1. Mn₂Co₅Si₁₂ (manganese cobalt silicide) in P4/mmm: DFT (r2SCAN) mean atomic volume 12.4 Å³ per atom
2. CuPdTe2 in R3m: optB86b-vdW mean atomic volume 23.6 Å³ per atom
3. Pd₅B (palladium boride) in P2₁/c, (010) face: DFT (r2SCAN) (remark: on (010), next to Pd) ΔE‡_diss from H₂O(g) (r²SCAN) 0.53 eV, r²SCAN barrier height ΔE‡ for dissociating adsorbed H₂O 1.07 eV, r2SCAN transition-state energy for H₂O dissociation 0.53 eV, EFS(H₂O dissociation, adjacent fragments, r²SCAN) 0.13 eV
4. cadmium aluminum oxide (CdAl₂O₄) in R3̄m, (0001) face: the study of adsorption in HSE06 (starting from r2SCAN's structures) H adsorption energy (HSE06) 1.52 eV
5. diyttrium tritelluride (Y₂Te₃) in R3̄m: r2SCAN+D4 magnetic moment 0.00 μB per atom
6. Ta7WSi16 in P222, (111) surface: DFT (r2SCAN) surface energy σ 1.99 J m⁻²
7. ZrVIr in Amm2, interstitial He: DFT (r2SCAN) change in total magnetic moment of the cell on adding one He atom 0.00 μB
8. HfTi₂C₂ (hafnium titanium carbide) in R3̄m: DFT (r2SCAN) B0 162 GPa